crystal, system, functional, remark, result
"OH-terminated α-cristobalite SiO2(101) (single silanols, 4.9 OH/nm²)", "reaction BuSH → SBu* + H* (by S-H scission, opening one of the surface's Si-O bonds; BuSH = butanethiol), surface cell area 1.63 nm²", optB88-vdW//r²SCAN+rVV10, r2SCAN+rVV10 missed its lab check on barriers, E_a from the adsorbed state 1.84 eV; ΔE‡ relative to the separated reactants 1.00 eV
H-terminated Si(111) with one H per top-layer Si atom, "etch step (*Si)SiH2F + HF(g) → *SiH + SiH2F2(g) (HF breaking the last Si-Si back bond), 1.15 nm² supercell", ωB97M-V//r²SCAN+rVV10, r2SCAN+rVV10 missed its lab check on barriers, intrinsic activation energy (relative to the adsorbed reactant) 1.56 eV; saddle-point energy relative to the separated reactants 1.27 eV; reverse barrier height referenced to the adsorbed products 2.71 eV
Si(001)-(2×1) with all other surface sites capped by H, "reaction PH3(g) → PH2* + H* (dissociative adsorption; PH2 goes to the Si atom and H to the Ge atom) at the two atoms of one dimer (bare Si and bare Ge), 2.36 nm² supercell", r²SCAN+rVV10, this method missed its lab check on barriers, "activation barrier from the adsorbed state 0.70 eV; ΔE_TS with reactants at infinite separation as reference -0.48 eV; reverse barrier height E_b,rev 1.64 eV"